DFT results

- NaSr$_{2}$LaS$_{4}$ (#10): HISS calculated maximum gap around the Fermi energy 2.980 eV, calculated electronic gap between occupied and empty levels 2.980 eV
- ordered Cs$_{1.5}$K$_{0.5}$ScInO$_{4}$ (#12): hybrid DFT (HSE06) K–neighbour distance averaged over the 6 closest atoms 2.957 Å, Cs–neighbour distance averaged over the 6 closest atoms 2.947 Å
- TiWRu3Co2Ni (I212121): PET-OMat-S (machine-learned potential) heat of formation -0.17 eV per atom
- ordered CdS$_{0.2}$Te$_{0.8}$(100) surface (#44), 4.5 Å film: DFT-PBEsol surface energy 0.24 J/m²
- B5N4As (Imm2), Zn substituting for B (next to 3 N), 1 in 25: DFT-PBEsol lattice constant a 2.708 Å, length of lattice vector b 13.90 Å, unit-cell edge length c 3.891 Å, mean distance between the dopant and its 3 nearest neighbours 1.878 Å, relative variation of the volume per atom 2.318 %
- CrPd$_{14}$Te (#123), neutral $\mathrm{Te_{Pd}}$ (site 1 of 5), 32-atom cell: DFT (r2SCAN) mean radial shift ⟨Δr⟩ of the defect's first neighbours (negative if inward) 0.014 Å, displacement d$_{max}$ of the most displaced host atom 0.042 Å
- BaCo$_{2}$Ga$_{9}$ (#191), neutral $\mathrm{V_{Ga}}$ (2-fold site), 24-atom cell: DFT (r2SCAN) density of states N(E) averaged over approximately E$_{F}$ ± 0.4 eV 0.405 states/eV per atom
- SrAu$_{2}$Zn$_{2}$ (#139): DFT-PBEsol heat of formation -0.49 eV per atom
- LaNiCuAl$_{2}$ (#129): DFT (r2SCAN) average volume per atom 18.2 Å^3/atom
- Ni3Sb (Pm-3m): DFT (r2SCAN) lattice constant a 3.693 Å, D$_{calc}$ 9.823 g/cm3, average nearest-neighbour interatomic distance 2.611 Å, minimum interatomic distance 2.611 Å
- Fe3Co4NiB4 (Amm2), Al substituting for Co (next to 4 B, 2 Co and 9 Fe), 1 in 12: HISS density of states N(E) averaged over approximately E$_{F}$ ± 0.4 eV 0.206 states/eV per atom, spin polarization near the Fermi level 8.43 %, net μ$_{spin}$ per cell 41.97 μB, largest atomic spin magnetic moment 3.031 μB
- CoPt$_{2}$Ni (#8), $\mathrm{Au_{Ni}}$ (site 3 of 3), 1 in 12: DFT (r2SCAN) lattice constant a 5.408 Å, length of lattice vector b 5.408 Å, unit-cell edge length c 11.34 Å, mean distance between the dopant and its 12 nearest neighbours 2.731 Å, relative variation of the volume per atom 1.218 %